Simulation summary

[diffusion Monte Carlo on cohesion (with LDA's fixed nodes, against r2SCAN+rVV10)] rhombohedral cesium lithium arsenide Cs₃Li₃As₂ (space group R-3m): correction by diffusion Monte Carlo to the cohesive energy = -0.08 eV per atom